| Compound | Case | Theory | Remark | Core-level Ge 3d5/2 binding energy (from the vacuum level of the adsorbate-free surface, calibrated to one measured line) [eV] | Core-level Ge 3d5/2 binding-energy shift (relative to the substrate's own line) [eV] |
|---|---|---|---|---|---|
| Ge(100)-(2×1):H,OH with one of each on every dimer and all OH along the same edge of the row | surface Ge atom (bonded to O and 2 Ge, and to F of the adsorbate; 1.7 Å below the adsorbate-free surface's top heavy atom) beside reacted ClF3 (split into ClF (with no bond to the surface) and 2 × F (on Ge)), surface coverage 0.78 nm⁻² | PBEsol ΔSCF on r²SCAN+rVV10 geometries | a 3p hole stands in for the 3d one; other products may be lower | 35.01 | 1.14 |